V4Mo3Fe [P4/mmm] / PBEsol+SOC / average DOS within approximately ±0.2 eV of the Fermi level: 0.693 states/eV per atom / largest local spin magnetic moment μ_spin: 1.347 μ_B / maximum on-site orbital magnetic moment (absolute value): 0.035 μ_B
MgTaCo4Ga2 [P4/mmm] / DFT-LDA / average DOS within approximately ±0.2 eV of the Fermi level: 0.763 states/eV per atom / spin polarization near the Fermi level: 23.66 % / largest local spin magnetic moment μ_spin: 0.198 μ_B
SnNi₇ [P6̄m2, #187], -3.6% (0001) biaxial strain / SCAN+rVV10 / average DOS within approximately ±0.2 eV of the Fermi level: 0.955 states/eV per atom / spin polarization near the Fermi level: -58.65 % / largest local spin magnetic moment μ_spin: 0.750 μ_B
Fe₂YLaCSi₂ [Cm, #8], uniaxial strain ε = -2.4% along [010] / r²SCAN / average DOS within approximately ±0.2 eV of the Fermi level: 0.428 states/eV per atom / strain-induced change in total energy: 5.776 meV atom⁻¹ / uniaxial stress σ (positive in tension): -4.342 GPa
Pd₂Nb [Immm, #71], +2.4% (001) biaxial strain / r2SCAN+SOC / average DOS within approximately ±0.2 eV of the Fermi level: 0.618 states/eV per atom / average Fermi velocity: 5.330 10⁵ m/s / strain-induced change in total energy: 19.96 meV atom⁻¹ / average in-plane stress (tensile positive): 8.190 GPa
MgMnNb₆ [Pm3̄, #200], uniaxial strain ε = -0.8% along [111] / LDA (VWN) (remark: doubtful) / average DOS within approximately ±0.2 eV of the Fermi level: 0.765 states/eV per atom
ordered MnCoPdGa₀.₅Al₀.₅ [P4̄m2, #115] / r2SCAN+rVV10 / average DOS within approximately ±0.2 eV of the Fermi level: 0.243 states/eV per atom / spin polarization near the Fermi level: 48.12 % / largest local spin magnetic moment μ_spin: 3.734 μ_B
FeCsSb [P4/nmm, #129], external pressure of 8 GPa / mBEEF / average DOS within approximately ±0.2 eV of the Fermi level: 0.512 states/eV per atom / largest local spin magnetic moment μ_spin: 2.753 μ_B
IrMnMoGe [F4̄3m, #216], uniaxial strain ε = -1% along [001] / GGA-PBEsol (remark: doubtful) / average DOS within approximately ±0.2 eV of the Fermi level: 0.334 states/eV per atom / average Fermi velocity: 3.401 10⁵ m/s / spin polarization near the Fermi level: 44.66 % / largest local spin magnetic moment μ_spin: 2.626 μ_B / magnetocrystalline anisotropy energy (positive for an easy axis): -0.035 meV atom⁻¹ / K_MCA (> 0 for an easy axis): -0.414 MJ/m³
AuBaP [I4̄m2, #119], constrained to the SrAuP lattice / HSE / average DOS within approximately ±0.2 eV of the Fermi level: 0.066 states/eV per atom
Nb₃VC₂N₂ [P3m1, #156] / GGA-PBEsol / average DOS within approximately ±0.2 eV of the Fermi level: 0.577 states/eV per atom
Mg2Ni3Si [R-3m], -2% uniaxial strain along [0001] / TM / average DOS within approximately ±0.2 eV of the Fermi level: 0.373 states/eV per atom / strain-induced change in total energy: 4.149 meV atom⁻¹ / uniaxial stress σ (positive in tension): -5.005 GPa
C15 Cr₂Zr, -1.5% (111) biaxial strain / LAK / average DOS within approximately ±0.2 eV of the Fermi level: 0.573 states/eV per atom
ScInGa2N4 [P4/mmm] / GGA-PBEsol / average DOS within approximately ±0.2 eV of the Fermi level: 0.086 states/eV per atom
SnZrSe₂Te₂ [P3̄m1, #164], constrained to the ZrPtSe₂Te₂ lattice / rev-vdW-DF2 / average DOS within approximately ±0.2 eV of the Fermi level: 0.250 states/eV per atom
Cu₄AgSc [F4̄3m, #216] / LDA+U / average DOS within approximately ±0.2 eV of the Fermi level: 0.608 states/eV per atom